Crystal & Symmetry & Functional & Formation energy [eV per atom] \\
\hline
CuCdPS4 & #33 & r2SCAN meta-GGA & -0.47 \\
GdZnPO & #166 & r²SCAN+rVV10 & -2.07 \\